Task: estimate the hybrid DFT (HSE06) result for Re incorporated on the Sr sublattice (Re_Sr) (17-fold site) in beta-distrontium silicate (space group P21/c, no. 14) (1 in 16) (remark: doubtful: two programs disagree under PBEsol).
Answer: largest single-site spin moment (m_max) 1.804 μB

Q: What does hybrid DFT (HSE06) give for Mo substituting for Sn in cubic BaSnO3 (space group Pm-3m) (1 in 7) (remark: doubtful: differences from other cells or methods may come from unequal k-meshes, smearings or other settings)?
A: The largest single-site spin moment (m_max) is 1.646 μB.

Q: What does DFT-PBEsol give for La2ZnCrO6 (space group R-3)?
A: The largest single-site spin moment (m_max) is 1.685 μB.

Task: estimate the DFT (r2SCAN) result for MnSn4Te5 (space group I4, no. 79) (remark: not the ground state).
Answer: largest single-site spin moment (m_max) 4.355 μB